{"compound": "ScNi3Ga2", "space_group": "P6/mmm", "method": "DFT (r2SCAN)", "remark": "metallic, and in good metals electrons carry most of the heat", "bulk over shear modulus": 1.73, "longitudinal sound speed [km/s]": 6.07, "transverse sound speed [km/s]": 3.47, "mean sound speed [km/s]": 3.86, "Debye temperature [K]": 478, "minimum lattice thermal conductivity [W/(m K)]": 1.3}
{"compound": "LaIrPdAs2", "space_group": "P4/nmm", "method": "DFT (r2SCAN)", "remark": "metallic, and in good metals electrons carry most of the heat", "bulk over shear modulus": 2.66, "longitudinal sound speed [km/s]": 4.53, "transverse sound speed [km/s]": 2.27, "mean sound speed [km/s]": 2.54, "Debye temperature [K]": 283, "minimum lattice thermal conductivity [W/(m K)]": 0.70}
{"compound": "CuScZrSe4", "space_group": "Imma", "method": "DFT (r2SCAN)", "bulk over shear modulus": 2.44, "longitudinal sound speed [km/s]": 4.60, "transverse sound speed [km/s]": 2.37, "mean sound speed [km/s]": 2.65, "Debye temperature [K]": 276, "minimum lattice thermal conductivity [W/(m K)]": 0.64}
{"compound": "Y2B5", "space_group": "P21/c", "method": "DFT (r2SCAN)", "remark": "metallic, and in good metals electrons carry most of the heat", "bulk over shear modulus": 1.27, "longitudinal sound speed [km/s]": 7.80, "transverse sound speed [km/s]": 4.83, "mean sound speed [km/s]": 5.33, "Debye temperature [K]": 684, "minimum lattice thermal conductivity [W/(m K)]": 1.8}
{"compound": "Ta2NiGe", "space_group": "P-1", "method": "DFT (r2SCAN)", "remark": "metallic, and in good metals electrons carry most of the heat", "bulk over shear modulus": 2.43, "longitudinal sound speed [km/s]": 4.96, "transverse sound speed [km/s]": 2.56, "mean sound speed [km/s]": 2.87, "Debye temperature [K]": 345, "minimum lattice thermal conductivity [W/(m K)]": 0.92}
{"compound": "NiIr2", "space_group": "C2/m", "method": "DFT (r2SCAN)", "remark": "metallic, and in good metals electrons carry most of the heat", "bulk over shear modulus": 2.44, "longitudinal sound speed [km/s]": 5.04, "transverse sound speed [km/s]": 2.60, "mean sound speed [km/s]": 2.91, "Debye temperature [K]": 366, "minimum lattice thermal conductivity [W/(m K)]": 1.0}
{"compound": "Cu2Te2O5Br2", "space_group": "P-4", "method": "DFT (r2SCAN)", "bulk over shear modulus": 1.73, "longitudinal sound speed [km/s]": 3.32, "transverse sound speed [km/s]": 1.90, "mean sound speed [km/s]": 2.11, "Debye temperature [K]": 239, "minimum lattice thermal conductivity [W/(m K)]": 0.57}
{"compound": "TiNbSi", "space_group": "P-62m", "method": "DFT (r2SCAN)", "remark": "metallic, and in good metals electrons carry most of the heat", "bulk over shear modulus": 1.83, "longitudinal sound speed [km/s]": 7.22, "transverse sound speed [km/s]": 4.06, "mean sound speed [km/s]": 4.51, "Debye temperature [K]": 535, "minimum lattice thermal conductivity [W/(m K)]": 1.4}
{"compound": "SrSc2Te4", "space_group": "Pnma", "method": "r2SCAN+rVV10", "bulk over shear modulus": 1.87, "longitudinal sound speed [km/s]": 3.99, "transverse sound speed [km/s]": 2.23, "mean sound speed [km/s]": 2.48, "Debye temperature [K]": 236, "minimum lattice thermal conductivity [W/(m K)]": 0.48}
{"compound": "ordered Mg2.5Zn0.5Pd2", "space_group": "P4/mmm", "method": "DFT (r2SCAN)", "remark": "metallic, and in good metals electrons carry most of the heat", "bulk over shear modulus": 2.82, "longitudinal sound speed [km/s]": 4.58, "transverse sound speed [km/s]": 2.25, "mean sound speed [km/s]": 2.52, "Debye temperature [K]": 298, "minimum lattice thermal conductivity [W/(m K)]": 0.80}
{"compound": "VRh6Sn", "space_group": "P4/mmm", "method": "DFT (r2SCAN)", "remark": "metallic, and in good metals electrons carry most of the heat", "bulk over shear modulus": 2.02, "longitudinal sound speed [km/s]": 5.97, "transverse sound speed [km/s]": 3.26, "mean sound speed [km/s]": 3.63, "Debye temperature [K]": 446, "minimum lattice thermal conductivity [W/(m K)]": 1.2}
{"compound": "ScPtAl2", "space_group": "Cmcm", "method": "DFT (r2SCAN)", "remark": "metallic, and in good metals electrons carry most of the heat", "bulk over shear modulus": 1.91, "longitudinal sound speed [km/s]": 5.46, "transverse sound speed [km/s]": 3.03, "mean sound speed [km/s]": 3.38, "Debye temperature [K]": 389, "minimum lattice thermal conductivity [W/(m K)]": 0.96}